Q: What does HSE06 give for Ga4N3As in P3m1 (ε_[1-100] = -1.5%, uniaxial)?
A: The calculated band gap is 0.0 eV.